Simulation summary

formula & symmetry & case & method & result \\
\hline
NaBaHgSb & F-43m & - & hybrid DFT (HSE06) & length of lattice vector a 8.068 Å; density ρ 6.105 g/cc; average distance from each atom to its closest neighbor 3.493 Å \\
monoclinic Cr₂TaZrC₄ & P2/m & on the lattice of Cr2TaNbC4 & MACE-MPA-0 (machine-learned potential) & polycrystalline shear modulus in the Voigt-Reuss-Hill approximation 168.9 GPa; Hill Young's modulus EH 430.8 GPa; Voigt-Reuss-Hill Poisson ratio ν_VRH 0.275; longitudinal wave speed cL in a polycrystal 7.788 km/s; speed of sound (shear waves, polycrystal) 4.337 km/s; Debye temperature from elastic wave velocities 671.7 K \\
trigonal ZnHgSSe & P3m1 & - & GLLB-SC & electron effective mass 0.08 mₑ \\
trigonal TaPt₄S₆Se₄ & P3m1 & - & vdW-DF-cx & density of states within about 0.4 eV of the Fermi energy 0.211 states/eV per atom \\